DFT results

Q: What does DD-r2SCAN give for a P-on-O substitution (P_{O}) in sapphire (aluminium oxide) (ground-state configuration in each charge state) (remark: not checked against measurements)?
A: The ΔV_rel (q = +1, EF = EV) is 15.9 Å³, the relaxation volume at charge +1, Fermi level at the bottom of the conduction band is 24.0 Å³, the strain derivative of the defect formation energy, dE_f/dε, for biaxial tension in the (001) plane, q = +1, EF at the VBM is -403 meV/%, the strain derivative of the defect formation energy for uniaxial stress along [100] (tensile strain positive), charge state +1, EF at the VBM, minimum over defect orientations is -165 meV/% and the upper limit over orientations of the formation energy vs. tensile strain slope, uniaxial stress along [100], charge +1, Fermi energy at the valence band edge is -115 meV/%.

Task: estimate the r²SCAN result for In2O3 (Ia-3) with Ta on 3.12% of the In sites (9.5×10²⁰ cm⁻³) (periodic array of neutral dopants, site beside 6 O, at the undoped r2SCAN lattice, site symmetry 2, no spin-orbit coupling) (remark: not checked against measurements; another form is close in energy, and other methods may prefer it).
Answer: energy shift upon doping of the lowest component of the split valence band maximum -0.296 eV, spectral weight (SW) of the lowest of the levels split from the top of the valence band 8 %, change in energy with doping of the next-to-lowest level arising from valence band edge splitting -0.060 eV and spectral weight of the second-lowest VBM-derived level 82 %

Q: What does r2SCAN with half a core hole give for an O atom (neighbours Ga at 1.93 Å (which has 4 O), Zn at 1.98 Å (4 O), Zn at 1.99 Å (5 O), In at 2.17 Å (6 O); 2.52 Å from the defect) at an O vacancy (charge 0; the missing O was bonded to 1 In, 1 Ga and 2 Zn; nearest metals Zn at 1.5 Å, Ga at 1.7 Å, In at 1.9 Å, Zn at 2.6 Å and Zn at 3.6 Å) in amorphous multicomponent oxide with In, Ga and Zn cations in a mole ratio of 2:1:2 (remark: such values missed their lab check; a learned potential made the glass)?
A: The chemical shift of the O K absorption edge onset vs. the same atom with the defect absent is -0.64 eV and the O K-edge NEXAFS centroid shift referenced to the same atom without the defect is -0.10 eV.

Task: estimate the B3LYP-D4/C-PCM result for the transition state in the aqueous cleavage of the Al-O bond of Al(OH)2(H2O)-OAl(OH)2(H2O) (a cluster model of Al2O3) by water (3 further explicit waters, in pure water, hydrolysis; at this point: Al-O breaks).
Answer: Al–O_LG distance (LG: leaving group) 2.747 angstrom and magnitude of the imaginary wavenumber 112 cm^-1